DFT results

According to PBEsol, Al₂Mo [Cmcm] has a min. optical phonon freq. at Γ (imag. as negative) of 159.4 cm^-1.
According to PET-MAD-S 1.6 (machine-learned potential), Hg₃S₂Se [Cmc2₁] has a min. optical phonon freq. at Γ (imag. as negative) of 20.06 cm^-1.
At the PBEsol level, V₂Ta₂C₃ [C2/m] shows a min. optical phonon freq. at Γ (imag. as negative) of 143.3 cm^-1.
According to WC, CuNiCa₂ [R3m] has a min. optical phonon freq. at Γ (imag. as negative) of 122.3 cm^-1.
At the PBEsol level, IrLaMgSi₂ [I4̄m2] shows a min. optical phonon freq. at Γ (imag. as negative) of 113.8 cm^-1.
At the PBEsol level, Li2BrI [Cm] shows a min. optical phonon freq. at Γ (imag. as negative) of 32.31 cm^-1.
According to PBEsol, InKS [Cmcm] has a min. optical phonon freq. at Γ (imag. as negative) of 48.85 cm^-1.
According to rVV10, Sn₂CdPbS₄ [Pm] has a min. optical phonon freq. at Γ (imag. as negative) of 30.61 cm^-1.